Simulation summary

O on C's site with added H near the interface of nitrided SiO2 on the polar faces of 4H-SiC, d = 3.3 Å into 4H-SiC, interface 1, 4H-SiC (0001) (Si face)/nitrided SiO₂
functional: hybrid DFT (HSE06)
remark: one site in one model; a metastable level; this method missed its lab check
ε(+3/+2) − E_VBM, 4H-SiC: 1.59 eV